compound, case, method, remark, result
polar orthorhombic ZrO2 (space group 29) with a cation-site Ti fraction of 6.25%, "film constrained in plane to the (111) net of the polar phase, biaxially strained by 0%, own lowest-energy orientation, alloy modeled by one Zr30Ti2O64 SQS", r2SCAN+rVV10, -, effective coordination number of Ti 5.7; average bond length of Ti 2.006 Å; effective coordination number of Zr 6.7; average bond length of Zr 2.143 Å; effective coordination number of O 3.4; average bond length of O 2.131 Å
polar orthorhombic Hf0.5Zr0.5O2 (space group 29) with a cation-site Ti fraction of 6.25%, "film constrained in plane to the (111) net of the polar phase, biaxially strained by +2%, own lowest-energy orientation, alloy modeled by one Hf15Zr15Ti2O64 SQS", r2SCAN+rVV10, -, effective coordination number of Ti 5.5; average bond length of Ti 1.985 Å; effective coordination number of Hf 6.5; average bond length of Hf 2.133 Å; effective coordination number of Zr 6.6; average bond length of Zr 2.149 Å
rutile TiO2 supercell (8 formula units) containing 1 oxygen vacancy and 2 Al substituting for Ti, "most stable candidate in the search, -1% biaxially strained (001) layer with monoclinic Cm symmetry", r2SCAN+rVV10, not checked against measurements, effective coordination number of Ti 5.4; maximum displacement of titanium atoms from their ideal sites 0.43 Å; maximum displacement of oxygen atoms from their ideal sites 0.28 Å
Ruddlesden-Popper Ca3Ti2O7, "(001) film at -2% biaxial strain, space group Cmc21", r2SCAN+rVV10, not checked against measurements, effective coordination number of Ti 6; maximum displacement of titanium atoms from their ideal sites 0.07 Å; maximum displacement of oxygen atoms from their ideal sites 0.45 Å
antipolar o-Hf0.5Zr0.5O2 (Pbca) with Ti substituted at 6.25% of the cation sites, "zero pressure, one Hf15Zr15Ti2O64 SQS", r2SCAN+rVV10, -, effective coordination number of Ti 6.4; average bond length of Ti 2.043 Å; effective coordination number of Hf 6.9; average bond length of Hf 2.133 Å; effective coordination number of Zr 6.8; average bond length of Zr 2.145 Å
perovskite SrTiO3 with 1 Ta for Ti and 1 N for O in 4 formula units, "lowest arrangement found, stress-free, space group P4", r2SCAN+rVV10, not checked against measurements, effective coordination number of Ti 5.8; maximum displacement of titanium atoms from their ideal sites 0.12 Å; average Ta bond length 1.999 Å; shortest nearest-neighbour bond length at Ta sites 1.965 Å; effective coordination number of Ta 6; maximum displacement of tantalum atoms from their ideal sites 0.03 Å
"polar orthorhombic (Pca21) Hf0.5Zr0.5O2 with Gd on 6.25% of the cation sites, Ti on 3.12% of the cation sites and compensating vacancies on 1.56% of the O sites", "stress-free, one quasi-random Zr15Hf14Gd2TiO63 cell", r2SCAN+rVV10, -, effective coordination number of Ti 5.6; average bond length of Ti 1.987 Å; effective coordination number of O 3.4; average bond length of O 2.136 Å
rutile TiO2 supercell (16 formula units) containing 1 oxygen vacancy and 2 Al substituting for Ti, "most stable candidate in the search, +1% biaxially strained (100) layer with P1 symmetry", r2SCAN+rVV10, not checked against measurements; the rutile cell can't hold a distortion that may lower it, effective coordination number of Ti 5.6; maximum displacement of titanium atoms from their ideal sites 0.39 Å; maximum displacement of oxygen atoms from their ideal sites 0.18 Å
rutile TiO2 supercell (8 formula units) containing 1 oxygen vacancy and 2 Ga substituting for Ti, "coherent epitaxial (101) film on RuO2, most stable of the arrangements tested, P1 structure", r2SCAN+rVV10, not checked against measurements; for one orientation of the dopants, effective coordination number of Ti 5.7; maximum displacement of titanium atoms from their ideal sites 0.29 Å; maximum displacement of oxygen atoms from their ideal sites 0.25 Å
polar orthorhombic HfO2 (space group 29) with a cation-site Ti fraction of 6.25%, "(001) film, +1% epitaxial strain, one Hf30Ti2O64 SQS supercell", r2SCAN+rVV10, -, effective coordination number of Ti 5.6; average bond length of Ti 2.003 Å; effective coordination number of Hf 6.7; average bond length of Hf 2.135 Å; effective coordination number of O 3.3; average bond length of O 2.125 Å
tetragonal (P42/nmc) HfO2 with Ti on 9.38% of the cation sites, "stress-free, one quasi-random Hf29Ti3O64 cell", r2SCAN+rVV10, "the tetragonal cell is distorted, and is tetragonal only on average", effective coordination number of Ti 4.4; average bond length of Ti 1.885 Å; effective coordination number of Hf 6.5; average bond length of Hf 2.126 Å; effective coordination number of O 3.1; average bond length of O 2.098 Å
RP Sr4Ti3O10, "I4/mmm film, (001) orientation, epitaxially clamped to SrRuO3", r2SCAN+rVV10, not checked against measurements, effective coordination number of Ti 6; maximum displacement of titanium atoms from their ideal sites 0.05 Å; maximum displacement of oxygen atoms from their ideal sites 0.06 Å
perovskite BaTiO3 with 4 Hf for Ti in 8 formula units, "one quasi-random cell, stress-free, space group Cc", r2SCAN+rVV10, not checked against measurements, effective coordination number of Ti 5; maximum displacement of titanium atoms from their ideal sites 0.17 Å; average Hf bond length 2.074 Å; shortest nearest-neighbour bond length at Hf sites 2.035 Å; effective coordination number of Hf 6; maximum displacement of hafnium atoms from their ideal sites 0.04 Å
perovskite CaTiO3, "stress-free, space group Pnma", r2SCAN+rVV10, not checked against measurements, effective coordination number of Ti 6; maximum displacement of titanium atoms from their ideal sites 0.00 Å; maximum displacement of oxygen atoms from their ideal sites 0.44 Å
8-formula-unit anatase TiO2 cell containing 2 Bi_Ti and 1 oxygen vacancy (V_O), "most stable configuration found, cell and ions fully relaxed, P-1 symmetry", r2SCAN+rVV10, not checked against measurements; the anatase cell is probably only metastable, effective coordination number of Ti 5.4; maximum displacement of titanium atoms from their ideal sites 0.37 Å; maximum displacement of oxygen atoms from their ideal sites 1.24 Å
4-formula-unit SrTiO3 perovskite supercell with 1 In substituted for Ti and 1 F for O, "energetically preferred among sampled configurations, mechanically free, P1 structure", r2SCAN+rVV10, not checked against measurements, effective coordination number of Ti 5.6; maximum displacement of titanium atoms from their ideal sites 0.16 Å; average In bond length 2.115 Å; shortest nearest-neighbour bond length at In sites 2.091 Å; effective coordination number of In 6; maximum displacement of indium atoms from their ideal sites 0.10 Å
monoclinic ZrO2 (P21/c) alloyed with Ti at 12.5% of the metal sites, "film constrained in plane to the (111) net of the polar phase, biaxially strained by +2%, own lowest-energy orientation, alloy modeled by one Zr28Ti4O64 SQS", r2SCAN+rVV10, -, effective coordination number of Ti 6.1; average bond length of Ti 2.025 Å; effective coordination number of Zr 6.7; average bond length of Zr 2.136 Å; effective coordination number of O 3.3; average bond length of O 2.116 Å
perovskite-type SrTiO3 co-doped on the Ti sublattice with 1 Ga and 1 Nb per 8 formula units, "energetically preferred among sampled configurations, mechanically free, P1 structure", r2SCAN+rVV10, not checked against measurements, effective coordination number of Ti 5.9; maximum displacement of titanium atoms from their ideal sites 0.09 Å; average Nb bond length 1.968 Å; shortest nearest-neighbour bond length at Nb sites 1.949 Å; effective coordination number of Nb 6; maximum displacement of niobium atoms from their ideal sites 0.02 Å
TiO2 in the rutile structure with Sb on 1 of the Ti sites and N on 1 of the O sites in 8 formula units, "energetically preferred among the configurations studied, mechanically free, space group No. 44 (Imm2)", r2SCAN+rVV10, not checked against measurements, effective coordination number of Ti 5.8; maximum displacement of titanium atoms from their ideal sites 0.11 Å; maximum displacement of nitrogen atoms from their ideal sites 0.01 Å; maximum displacement of oxygen atoms from their ideal sites 0.06 Å
perovskite CaTiO3 with 1 Y for Ti and 1 interstitial H in 8 formula units, "lowest arrangement found, stress-free, space group P1", r2SCAN+rVV10, not checked against measurements, effective coordination number of Ti 5.4; maximum displacement of titanium atoms from their ideal sites 0.27 Å; average Y bond length 2.191 Å; shortest nearest-neighbour bond length at Y sites 2.166 Å; effective coordination number of Y 6; maximum displacement of yttrium atoms from their ideal sites 0.07 Å
defective SrTiO3 in the perovskite structure with 1 O vacancy and 2 Ti-site Er per 4 f.u., "most stable configuration found, stress-free, Pm symmetry", r2SCAN+rVV10, not checked against measurements, effective coordination number of Ti 5; maximum displacement of titanium atoms from their ideal sites 0.27 Å; average Er bond length 2.213 Å; shortest nearest-neighbour bond length at Er sites 2.147 Å; effective coordination number of Er 5.9; maximum displacement of erbium atoms from their ideal sites 0.06 Å
rutile TiO2 with 2 Y for Ti and 1 O vacancy in 12 formula units, "lowest arrangement found, stress-free, space group P1", r2SCAN+rVV10, not checked against measurements; the rutile cell can't hold a distortion that may lower it, effective coordination number of Ti 5.1; maximum displacement of titanium atoms from their ideal sites 0.43 Å; maximum displacement of oxygen atoms from their ideal sites 0.36 Å
perovskite CaTiO3 with 1 Ga substituting for Ti and 1 H interstitial per 8 formula units, "energetically preferred among sampled configurations, mechanically free, P1 structure", r2SCAN+rVV10, not checked against measurements, effective coordination number of Ti 5.9; maximum displacement of titanium atoms from their ideal sites 0.20 Å; average Ga bond length 1.975 Å; shortest nearest-neighbour bond length at Ga sites 1.912 Å; effective coordination number of Ga 5.9; maximum displacement of gallium atoms from their ideal sites 0.10 Å
4-formula-unit SrTiO3 perovskite supercell with 1 Al substituted for Ti and 1 F for O, "energetically preferred among sampled configurations, mechanically free, P4 structure", r2SCAN+rVV10, not checked against measurements, effective coordination number of Ti 5.8; maximum displacement of titanium atoms from their ideal sites 0.19 Å; average Al bond length 1.896 Å; shortest nearest-neighbour bond length at Al sites 1.870 Å; effective coordination number of Al 6; maximum displacement of aluminum atoms from their ideal sites 0.04 Å